{"compound": "Mg4 N6 Nb1 P1", "space_group": "#8", "system": "at the lattice parameters of Mg4AsPN6", "method": "RS-DDH", "computed VBM–CBM gap [eV]": 4.1}